Simulation summary

| compound | symmetry | case | method | result | measured |
|---|---|---|---|---|---|
| HfCoNiSi2 | I-4m2 | +1.5% biaxial strain in the (100) plane | LDA | near-Fermi-level density of states (DOS, window half-width ≈ 0.2 eV) 0.756 states/eV per atom; largest single-site spin moment (m_max) 0.000 Bohr magnetons | - |
| B20 MnSi | P213 | -1.2% uniaxial strain along [110] | LDA | near-Fermi-level density of states (DOS, window half-width ≈ 0.2 eV) 0.655 states/eV per atom; degree of spin polarisation around E_F -41.70 %; largest single-site spin moment (m_max) 1.074 Bohr magnetons | unstrained MnSi (B20, P213): ordered moment = 0.4 μB (for Mn, approximate, low-temperature helical phase) |
| MnNiP | P6̄2m | - | PBEsol | near-Fermi-level density of states (DOS, window half-width ≈ 0.2 eV) 0.612 states/eV per atom; degree of spin polarisation around E_F -65.54 %; largest single-site spin moment (m_max) 2.245 Bohr magnetons | - |
| ZrS | P4/nmm | - | LDA | near-Fermi-level density of states (DOS, window half-width ≈ 0.2 eV) 0.651 states/eV per atom | - |
| BaAl₄ | I4/mmm | +4.5% biaxial strain in the (001) plane, other dimensions held | r²SCAN+D3(BJ) | near-Fermi-level density of states (DOS, window half-width ≈ 0.2 eV) 0.273 states/eV per atom; energy difference ΔE with respect to the unstrained lattice 34.10 meV atom⁻¹; mean in-plane stress (negative in compression) 4.670 GPa | - |
| Os | P63/mmc | at 7.5 GPa | PBEsol | near-Fermi-level density of states (DOS, window half-width ≈ 0.2 eV) 0.576 states/eV per atom; avg. Fermi velocity v_F 8.144 10⁵ m/s; m.p. 3587 K | Os (hexagonal, P63/mmc) at ambient pressure: melting point = 3318 K |
| PtAgCuAl | Pmmm | - | PBEsol | near-Fermi-level density of states (DOS, window half-width ≈ 0.2 eV) 0.370 states/eV per atom; avg. Fermi velocity v_F 7.059 10⁵ m/s | - |
| TaSe₂ | P6₃/mmc | - | vdW-DF-cx | near-Fermi-level density of states (DOS, window half-width ≈ 0.2 eV) 0.780 states/eV per atom | - |